| compound | space group | case | theory | result |
|---|---|---|---|---|
| Nb3AsS6 | P6322 | (0001) surface | DFT-r2SCAN | workfunction 4.40 eV |
| monoclinic TiHfMg2N4 | C2 | - | an optimally tuned hybrid with spin-orbit coupling | calculated band-gap energy 1.81 eV |